DFT results

r2SCAN gives Mg₂SbN₃ in Imm2 an incompressibility of 126 GPa.

r2SCAN+rVV10 predicts that the (10-10) surface of SrIn2As2 in P63/mmc has a surface energy σ of 0.77 J m⁻².

PBEsol gives Sc₃HfN₄ in Pm3̄m a volume per atom of 11.1 Å3/atom.

r2SCAN predicts that Pt3SnO8 in R-3m (temperature: 300) has a c-axis lattice thermal conductivity at 300 K from the Boltzmann transport equation with r2SCAN of 51.49 W m-1 K-1.

r2SCAN gives Cu₂GeO₃ in C2/c (temperature: 300) a r2SCAN-BTE phonon thermal conductivity at 300 K, maximised over all directions of 11.34 W m-1 K-1, a Tr(κL)/3 of the isotopically pure material at 300 K (BTE, r2SCAN functional) of 8.73 W m-1 K-1, a fractional four-phonon contribution to the inverse lifetime of heat-carrying phonons at 300 K from Boltzmann transport theory at the r2SCAN level of 14.1 %, a phonon mean free path at 50% cumulative lattice thermal conductivity at 300 K (BTE, r2SCAN) of 51.6 nm, a BTE-calculated LTC along the a axis at 300 K using r2SCAN of 10.75 W m-1 K-1 and a b-axis κl at T = 300 K obtained by solving the BTE with the r²SCAN functional of 9.52 W m-1 K-1.

r2SCAN with independent particles and HSE06's gap gives Pb4HfTi3O12 in I4mm a νd of 23.6, a difference in optical absorption threshold between polarizations of 0.32 eV, an ion-clamped dielectric constant within the independent-particle approximation (IPA) of 5.31, a photovoltaic efficiency limit for an absorber thickness of 500 nm of 0.2 % and an absorption coefficient at 589 nm of 0.00 per μm.

GIPAW in r2SCAN-L, on the structure from r2SCAN gives normal spinel magnesium orthostannate (element: O) an average ¹⁷O chemical shift of 65 ppm and a greatest oxygen-17 NMR shielding span of 47 ppm.

r2SCAN predicts that SnGe₇B₂₄ (130) in Cm (remark: may be polar) has a surface energy σ of 2.06 J m⁻².